DFT results

DFT (PBEsol) predicts that KAsSe2 [Cc] has an enthalpy of formation of -0.58 eV/atom.
hybrid DFT (HSE06) predicts that the yttrium nickel germanide YNiGe3 [Cmmm] has an enthalpy of formation of -0.64 eV/atom.
vdW-DF3-opt2 gives IrSn2 intermetallic [Fm-3m] an enthalpy of formation of -0.25 eV/atom.
rVV10 gives Ti2CS [P63/mmc] an enthalpy of formation of -1.24 eV/atom.
vdW-DF-cx predicts that K3Ta2AsSe11 [Cc] has an enthalpy of formation of -0.72 eV/atom.
BLYP predicts that KH3Se2O6 [Pbcn] has an enthalpy of formation of -1.01 eV/atom. In the lab, it shows a formation enthalpy of -1329.1 kJ/mol (polycrystal, 298.15 K, solution calorimetry).
hybrid DFT (HSE06) gives calcite-type FeBO3 [R-3c] an enthalpy of formation of -2.12 eV/atom.
MACE-MPA-0 (a learned potential that was trained on PBE), at its own relaxed structure and not DFT's gives γ-CuI [F-43m] an enthalpy of formation of -0.15 eV/atom. Experimentally, it has a formation enthalpy of -68.2 kJ/mol (298 K).
HSEsol gives BiMn2O5 [Pbam] an enthalpy of formation of -1.72 eV/atom.
r2SCAN0 predicts that monoclinic TlGaSe2 [C2/c] has an enthalpy of formation of -0.77 eV/atom.
vdW-DF2 predicts that Bi6Cu3S10I [Pnma] (remark: it relaxed far from the starting structure) has an enthalpy of formation of -0.39 eV/atom.
BEEF-vdW predicts that HoIr intermetallic [Pm-3m] has an enthalpy of formation of -0.89 eV/atom. In the lab, HoIr (Pm-3m) shows a formation enthalpy of -161 kJ/mol (298 K, high temperature calorimetry).